Within r2SCAN, Sr3Ga2O6 (space group I4/mmm) is found to have a second-order elastic constant C11 of 188 GPa, a second-order elastic constant C12 of 140 GPa, a second-order elastic constant C13 of 64.7 GPa, a second-order elastic constant C33 of 222 GPa, a second-order elastic constant C44 of 62.6 GPa and a second-order elastic constant C66 of 115 GPa.

Within r2SCAN+rVV10, K3CeAc2Se6 (space group C2/m) is found to have a dNN(Ce–Se) of 3.01 Å, a dNN(Ac–Se) of 3.11 Å and a dNN(K–Se) of 3.32 Å.

Within r2SCAN, La5Cu2Au5 (space group C2/m) is found to have a L* value of 81, a CIE a* of 0.00, a b* of 15 and a C* (CIELAB color) of 15.

Within r2SCAN+U+rVV10, TlMoH2Br8 (space group P-1) is found to have a Tl 6s orbital occupancy per atom of 1.6, a normalized first moment of the occupied Tl 6s projected density of states about the VBM of -4.72 eV, a Tl 6p orbital occupancy per atom of 1.1, a Mo 4d orbital occupancy per atom of 4.6, a normalized first moment of the occupied Mo 4d projected density of states about the VBM of -3.61 eV and a H 1s orbital occupancy per atom of 0.6.